Relaxed structures from a DFT study of the reaction Ga(C2H5)3(g) + H* → Ga(C2H5)2* + C2H6(g) (exchange with a surface group; the molecule's C atom bonds to the surface group's H atom, and the rest of the molecule stays on the surface) at a surface N atom on H-covered InN(000-1)

They can include metastable forms and reference structures, such as a clean host or a free molecule. Learned potentials proposed many of the starting structures, and made any amorphous part.

A slab (C6GaH42In48N51), relaxed in r2SCAN+rVV10 with the first 45 atoms held:
148
Lattice="12.2549 0 0 -6.1275 10.6131 0 0 0 30" pbc="T T F"
H 3.659 0.852 6
H 9.687 2.743 6
H -1.092 3.481 6
H -2.468 4.389 6
H 3.56 6.281 6
H 5.036 7.019 6
H 3.659 7.927 6
H -2.567 9.818 6
H -1.092 10.556 6
N 4.085 0 6.337
N -2.042 3.538 6.337
N 4.085 7.075 6.337
H 10.213 0 6.707
H 1.021 1.769 6.707
H 7.149 1.769 6.707
H 4.085 3.538 6.707
H 1.021 5.307 6.707
H 7.149 5.307 6.707
H -2.043 7.075 6.707
H -5.106 8.844 6.707
H 1.021 8.844 6.707
In 4.085 0 8.457
In 10.213 0 8.457
In 1.021 1.769 8.457
In 7.149 1.769 8.457
In -2.042 3.538 8.457
In 4.085 3.538 8.457
In 1.021 5.307 8.457
In 7.149 5.307 8.457
In -2.043 7.075 8.457
In 4.085 7.075 8.457
In -5.106 8.844 8.457
In 1.021 8.844 8.457
N 2.042 0 9.145
N 8.17 0 9.145
N -1.021 1.769 9.145
N 5.106 1.769 9.145
N 2.042 3.538 9.145
N 8.17 3.538 9.145
N -1.021 5.307 9.145
N 5.106 5.307 9.145
N -4.085 7.075 9.145
N 2.042 7.075 9.145
N -1.021 8.844 9.145
N 5.106 8.844 9.145
In 2.047 0 11.303
In 8.168 0 11.291
In -1.025 1.777 11.308
In 5.104 1.766 11.303
In 2.043 3.536 11.291
In 8.179 3.537 11.308
In -1.026 5.3 11.308
In 5.103 5.312 11.308
In -4.084 7.077 11.291
In 2.049 7.076 11.308
In -1.023 8.848 11.303
In 5.103 8.838 11.308
N 4.085 0 12.014
N 10.212 0.001 11.996
N 1.022 1.766 12.004
N 7.146 1.77 12.004
N -2.042 3.538 12.029
N 4.087 3.536 12.005
N 1.021 5.306 11.996
N 7.15 5.307 11.996
N -2.04 7.078 12.004
N 4.085 7.076 12.021
N -5.105 8.847 12.005
N 1.019 8.844 12.005
In 10.221 0.003 14.148
In 1.015 5.313 14.148
In 7.147 5.298 14.148
In 4.085 0 14.164
In 1.016 1.76 14.156
In 7.144 1.778 14.156
In -2.042 3.538 14.194
In 4.094 3.538 14.158
In -2.032 7.076 14.156
In 4.085 7.076 14.185
In 1.017 8.837 14.158
In -5.11 8.852 14.158
N 2.047 0.001 14.885
N 8.169 0.002 14.863
N -1.014 1.758 14.874
N 5.105 1.764 14.885
N 2.041 3.536 14.863
N 8.157 3.538 14.874
N -1.015 5.319 14.874
N 5.115 5.297 14.862
N -4.082 7.075 14.863
N 2.03 7.072 14.862
N -1.024 8.848 14.885
N 5.11 8.857 14.862
In 8.171 0.001 16.996
In 5.078 1.727 17.038
In 11.192 1.834 17.043
In 2.042 3.538 16.996
In 8.248 3.542 17.043
In -1.057 5.238 17.043
In 5.076 5.382 17.031
In -4.085 7.075 16.996
In 2.123 7.064 17.03
In 5.056 8.78 17.031
In -1.043 8.89 17.038
In -4.034 10.61 17.038
N 4.095 3.549 17.633
N 1.026 8.83 17.632
N 7.134 8.848 17.633
N 10.214 0.002 17.668
N 1.018 1.762 17.665
N 7.144 1.776 17.664
N -2.042 3.538 17.73
N 1.019 5.307 17.668
N 7.149 5.305 17.668
N -2.034 7.076 17.665
N 4.085 7.075 17.722
N 4.085 0 17.802
H 1.03 1.776 18.686
H 7.15 1.757 18.686
H 4.07 3.539 18.654
H 1.034 5.294 18.69
H 7.153 5.325 18.69
H -2.053 7.081 18.686
H -5.1 8.831 18.654
H 1.03 8.857 18.653
H 4.068 10.608 18.69
Ga 4.087 0 19.849
H 2.841 2.289 19.778
H -3.411 8.395 19.769
H 0.564 10.542 19.77
H 4.452 2.517 20.44
H -0.047 9.034 20.432
H -4.402 9.678 20.445
C 3.575 1.854 20.468
C -3.392 9.243 20.466
C -0.178 10.126 20.463
C 6.251 0.019 21.876
H 6.157 1.107 21.932
H 2.1 1.217 21.938
C 2.987 1.853 21.882
H -2.107 8.252 21.918
C -3.094 8.721 21.874
H 2.693 2.851 22.223
H -3.822 7.979 22.219
H 1.134 10.377 22.215
H 3.701 1.463 22.611
H -3.089 9.53 22.608
H -0.574 10.218 22.608

A slab (C6GaH42In48N51), relaxed in r2SCAN+rVV10 with the first 45 atoms held:
148
Lattice="12.2549 0 0 -6.1275 10.6131 0 0 0 30" pbc="T T F"
H 3.659 0.852 6
H 9.687 2.743 6
H -1.092 3.481 6
H -2.468 4.389 6
H 3.56 6.281 6
H 5.036 7.019 6
H 3.659 7.927 6
H -2.567 9.818 6
H -1.092 10.556 6
N 4.085 0 6.337
N -2.042 3.538 6.337
N 4.085 7.075 6.337
H 10.213 0 6.707
H 1.021 1.769 6.707
H 7.149 1.769 6.707
H 4.085 3.538 6.707
H 1.021 5.307 6.707
H 7.149 5.307 6.707
H -2.043 7.075 6.707
H -5.106 8.844 6.707
H 1.021 8.844 6.707
In 4.085 0 8.457
In 10.213 0 8.457
In 1.021 1.769 8.457
In 7.149 1.769 8.457
In -2.042 3.538 8.457
In 4.085 3.538 8.457
In 1.021 5.307 8.457
In 7.149 5.307 8.457
In -2.043 7.075 8.457
In 4.085 7.075 8.457
In -5.106 8.844 8.457
In 1.021 8.844 8.457
N 2.042 0 9.145
N 8.17 0 9.145
N -1.021 1.769 9.145
N 5.106 1.769 9.145
N 2.042 3.538 9.145
N 8.17 3.538 9.145
N -1.021 5.307 9.145
N 5.106 5.307 9.145
N -4.085 7.075 9.145
N 2.042 7.075 9.145
N -1.021 8.844 9.145
N 5.106 8.844 9.145
In 2.047 0.001 11.304
In 8.168 0.001 11.291
In -1.023 1.775 11.308
In 5.104 1.765 11.303
In 2.044 3.537 11.292
In 8.176 3.537 11.308
In -1.025 5.301 11.307
In 5.1 5.313 11.308
In -4.085 7.077 11.291
In 2.052 7.077 11.308
In -1.024 8.848 11.304
In 5.102 8.835 11.307
N 4.085 0 12.015
N 1.024 1.767 12.005
N 7.144 1.769 12.006
N -2.043 3.538 12.02
N 4.088 3.535 12.006
N 1.023 5.308 11.995
N 7.147 5.307 11.995
N -2.041 7.078 12.004
N 4.085 7.075 12.033
N -5.106 8.848 12.003
N 1.019 8.844 12.002
N 4.086 10.612 11.993
In 1.019 5.319 14.147
In 7.139 5.299 14.147
In 4.098 10.61 14.145
In 4.085 0 14.167
In 1.019 1.762 14.159
In 7.139 1.777 14.16
In -2.043 3.538 14.183
In 4.097 3.534 14.159
In -2.034 7.075 14.157
In 4.086 7.074 14.199
In 1.017 8.836 14.154
In -5.112 8.854 14.154
N 8.173 0 14.852
N 5.101 1.762 14.9
N 11.238 1.757 14.858
N 2.045 3.543 14.859
N 8.157 3.541 14.86
N -1.013 5.316 14.862
N 5.111 5.292 14.881
N 2.029 7.078 14.877
N 8.166 7.076 14.857
N -1.022 8.847 14.882
N 5.115 8.855 14.878
N -4.081 10.612 14.887
In 2.092 0.004 17.041
In 8.185 0.007 16.982
In 11.189 1.838 17.025
In 8.249 3.546 17.028
In 2.042 3.553 16.99
In -1.056 5.233 17.031
In 2.119 7.082 17.047
In 8.161 7.07 16.987
In 5.07 8.776 17.049
In -1.047 8.882 17.035
In 5.081 1.709 17.059
In 5.065 5.367 17.051
N 1.014 1.779 17.619
N 7.158 1.777 17.629
N -2.045 7.066 17.626
N 10.225 0.001 17.665
N -2.043 3.538 17.72
N 4.085 3.526 17.679
N 1.018 5.32 17.669
N 7.143 5.301 17.669
N 4.085 7.073 17.733
N -5.102 8.846 17.671
N 1.023 8.859 17.654
N -2.048 10.593 17.815
H 1.026 1.783 18.64
H -2.063 7.078 18.646
H 10.203 0.011 18.686
H 7.164 1.758 18.65
H 4.059 3.524 18.701
H 1.02 5.301 18.691
H 7.163 5.314 18.69
H -5.081 8.833 18.692
H 1.027 8.881 18.675
H -0.283 7.587 19.695
H 1.455 0.288 19.876
Ga -2.077 10.533 19.863
H 5.646 1.996 20.04
H 6.559 0.492 20.128
H -2.737 8.003 20.24
H 2.284 1.784 20.286
C 2.284 0.699 20.469
C 5.644 0.989 20.484
C -1.954 8.666 20.635
C -0.602 7.951 20.678
H 0.187 8.622 21.034
H -0.599 7.079 21.343
H -2.267 8.848 21.671
C 1.98 0.431 21.947
C 5.704 1.121 22.008
H -4.254 9.974 22.138
H 1.056 0.912 22.284
H 6.626 1.597 22.361
H 4.871 1.72 22.383
H 5.638 0.145 22.497
H 2.783 0.786 22.597

A slab (C6GaH42In48N51), relaxed in r2SCAN+rVV10 with the first 45 atoms held:
148
Lattice="12.2549 0 0 -6.1275 10.6131 0 0 0 30" pbc="T T F"
H 3.659 0.852 6
H 9.687 2.743 6
H -1.092 3.481 6
H -2.468 4.389 6
H 3.56 6.281 6
H 5.036 7.019 6
H 3.659 7.927 6
H -2.567 9.818 6
H -1.092 10.556 6
N 4.085 0 6.337
N -2.042 3.538 6.337
N 4.085 7.075 6.337
H 10.213 0 6.707
H 1.021 1.769 6.707
H 7.149 1.769 6.707
H 4.085 3.538 6.707
H 1.021 5.307 6.707
H 7.149 5.307 6.707
H -2.043 7.075 6.707
H -5.106 8.844 6.707
H 1.021 8.844 6.707
In 4.085 0 8.457
In 10.213 0 8.457
In 1.021 1.769 8.457
In 7.149 1.769 8.457
In -2.042 3.538 8.457
In 4.085 3.538 8.457
In 1.021 5.307 8.457
In 7.149 5.307 8.457
In -2.043 7.075 8.457
In 4.085 7.075 8.457
In -5.106 8.844 8.457
In 1.021 8.844 8.457
N 2.042 0 9.145
N 8.17 0 9.145
N -1.021 1.769 9.145
N 5.106 1.769 9.145
N 2.042 3.538 9.145
N 8.17 3.538 9.145
N -1.021 5.307 9.145
N 5.106 5.307 9.145
N -4.085 7.075 9.145
N 2.042 7.075 9.145
N -1.021 8.844 9.145
N 5.106 8.844 9.145
In 2.047 0 11.303
In 8.168 0.001 11.291
In -1.024 1.778 11.308
In 5.103 1.765 11.304
In 2.044 3.536 11.292
In 8.179 3.536 11.308
In -1.027 5.299 11.308
In 5.102 5.311 11.308
In -4.085 7.077 11.291
In 2.049 7.076 11.307
In -1.023 8.848 11.304
In 5.104 8.838 11.308
N 4.085 0 12.017
N 10.213 0.002 11.993
N 1.023 1.765 12.006
N 7.145 1.77 12.005
N -2.043 3.537 12.031
N 4.086 3.534 12.008
N 1.02 5.306 11.994
N 7.15 5.305 11.993
N -2.04 7.078 12.003
N 4.085 7.076 12.019
N -5.104 8.848 12.006
N 1.018 8.845 12.004
In 10.224 0.004 14.144
In 1.013 5.315 14.146
In 7.146 5.294 14.144
In 4.085 0 14.169
In 1.019 1.757 14.159
In 7.139 1.779 14.157
In 4.093 3.534 14.162
In 10.211 3.536 14.198
In -2.032 7.075 14.156
In 4.084 7.076 14.182
In 1.017 8.837 14.157
In -5.109 8.856 14.159
N 2.05 0 14.899
N 8.172 0.004 14.855
N -1.012 1.757 14.876
N 5.103 1.762 14.897
N 2.038 3.538 14.858
N 8.155 3.536 14.879
N -1.016 5.318 14.874
N 5.114 5.297 14.857
N 2.03 7.073 14.862
N 8.169 7.073 14.853
N -1.024 8.847 14.885
N 5.11 8.857 14.86
In 8.182 0.009 16.985
In -1.055 1.835 17.045
In 2.033 3.548 16.99
In -1.063 5.241 17.044
In 5.071 5.381 17.023
In 2.122 7.07 17.031
In 8.159 7.065 16.984
In 5.058 8.78 17.027
In -1.041 8.887 17.039
In 5.076 1.72 17.057
In 8.245 3.536 17.05
In -4.024 10.606 17.058
N 4.085 3.549 17.618
N 1.034 8.847 17.623
N 7.137 8.841 17.629
N 10.221 0.002 17.668
N 1.027 1.765 17.668
N 7.145 1.766 17.674
N -2.042 3.536 17.73
N 1.013 5.316 17.669
N 7.142 5.298 17.668
N -2.052 7.078 17.651
N 4.085 7.076 17.72
N -2.033 10.6 17.827
H 4.066 3.557 18.637
H 7.143 8.817 18.649
H 1.037 8.869 18.643
H 7.151 1.743 18.696
H 1.034 1.783 18.69
H 1.029 5.304 18.691
H 7.144 5.324 18.689
H -2.067 7.078 18.672
H 4.074 10.607 18.69
H -0.229 7.551 19.612
H 5.209 2.41 19.858
H 2.594 2.755 19.936
H -4.591 10.395 19.918
Ga -1.975 10.59 19.883
H -3.708 7.894 19.991
H 0.502 9.926 20.272
C 4.518 1.866 20.517
C -0.362 7.963 20.618
C -0.444 9.492 20.632
C -3.787 10.016 20.567
C 3.27 2.71 20.798
C -3.985 8.524 20.846
H -1.272 7.51 21.019
H 3.49 3.745 21.087
H 7.241 8.263 21.117
H 0.474 7.58 21.216
H 5.079 1.75 21.452
H -3.929 10.562 21.507
H 2.685 2.275 21.611
H -3.35 8.202 21.674
H -0.488 9.813 21.682

A slab (C4GaH36In48N51), relaxed in r2SCAN+rVV10 with the first 45 atoms held:
140
Lattice="12.2549 0 0 -6.1275 10.6131 0 0 0 30" pbc="T T F"
H 3.659 0.852 6
H 9.687 2.743 6
H -1.092 3.481 6
H -2.468 4.389 6
H 3.56 6.281 6
H 5.036 7.019 6
H 3.659 7.927 6
H -2.567 9.818 6
H -1.092 10.556 6
N 4.085 0 6.337
N -2.042 3.538 6.337
N 4.085 7.075 6.337
H 10.213 0 6.707
H 1.021 1.769 6.707
H 7.149 1.769 6.707
H 4.085 3.538 6.707
H 1.021 5.307 6.707
H 7.149 5.307 6.707
H -2.043 7.075 6.707
H -5.106 8.844 6.707
H 1.021 8.844 6.707
In 4.085 0 8.457
In 10.213 0 8.457
In 1.021 1.769 8.457
In 7.149 1.769 8.457
In -2.042 3.538 8.457
In 4.085 3.538 8.457
In 1.021 5.307 8.457
In 7.149 5.307 8.457
In -2.043 7.075 8.457
In 4.085 7.075 8.457
In -5.106 8.844 8.457
In 1.021 8.844 8.457
N 2.042 0 9.145
N 8.17 0 9.145
N -1.021 1.769 9.145
N 5.106 1.769 9.145
N 2.042 3.538 9.145
N 8.17 3.538 9.145
N -1.021 5.307 9.145
N 5.106 5.307 9.145
N -4.085 7.075 9.145
N 2.042 7.075 9.145
N -1.021 8.844 9.145
N 5.106 8.844 9.145
In 2.053 0.003 11.31
In 8.168 0.004 11.289
In -1.021 1.776 11.307
In 5.1 1.765 11.314
In 2.048 3.536 11.295
In 8.178 3.534 11.308
In -1.025 5.299 11.307
In 5.103 5.302 11.307
In -4.084 7.075 11.288
In 2.043 7.074 11.301
In 5.105 8.842 11.3
In -1.028 8.855 11.309
N 4.085 0.001 12.035
N 10.213 -0.001 11.999
N 1.02 1.768 12.003
N 7.148 1.769 12.005
N -2.042 3.537 12.026
N 4.086 3.538 12.021
N 1.021 5.309 12
N 7.15 5.306 11.996
N -2.041 7.076 11.997
N 4.084 7.077 12
N 1.022 8.844 11.997
N 7.147 8.845 11.998
In 10.215 0.01 14.147
In 7.15 5.301 14.147
In -2.027 7.075 14.148
In 4.088 7.07 14.144
In 1.014 8.844 14.144
In -5.098 8.855 14.145
In 4.092 0.013 14.207
In 1.019 1.766 14.161
In 7.125 1.779 14.162
In 4.088 3.527 14.19
In 10.211 3.535 14.188
In 1.014 5.293 14.152
N 8.171 -0.001 14.866
N 5.115 1.774 14.906
N 11.235 1.754 14.876
N 2.03 3.537 14.875
N 8.158 3.538 14.87
N -1.018 5.315 14.873
N 5.114 5.325 14.857
N -4.081 7.078 14.86
N 2.045 7.075 14.857
N -1.011 8.832 14.868
N 5.104 8.843 14.862
N -4.099 10.61 14.877
In 2.134 0.015 17.046
In 8.152 0.019 16.994
In -1.05 1.844 17.041
In 2.129 3.527 17.044
In 8.245 3.528 17.036
In -1.062 5.225 17.039
In 5.075 5.232 17.013
In -4.069 7.072 16.987
In 2.047 7.059 16.984
In 5.11 8.825 16.984
In -1.063 8.926 17.032
In 5.014 1.787 17.13
N 7.151 5.311 17.65
N 4.093 0 17.742
N 1.015 1.763 17.668
N 7.142 1.775 17.682
N 10.205 3.532 17.75
N 1.016 5.302 17.657
N -2.025 7.076 17.664
N 4.077 7.075 17.737
N -5.105 8.844 17.663
N 1.029 8.836 17.659
N 4.085 10.599 17.669
N 4.085 3.57 17.763
H 10.208 0.003 18.691
H 1.036 1.778 18.69
H 7.17 1.773 18.703
H 1.029 5.294 18.678
H 7.154 5.291 18.671
H -2.048 7.08 18.686
H -5.097 8.83 18.684
H 1.022 8.84 18.68
Ga 4.08 7.036 19.608
H 6.62 6.922 19.982
H 1.519 6.959 20.013
H 2.299 9.331 20.547
C 2.397 7.141 20.64
C 5.779 7.251 20.598
H 5.911 8.335 20.723
C 2.306 8.528 21.292
H 2.396 6.364 21.41
H 5.73 5.481 21.871
H 1.398 8.642 21.891
C 5.794 6.567 21.967
H 3.156 8.719 21.952
H 6.708 6.791 22.525
H 4.95 6.884 22.583
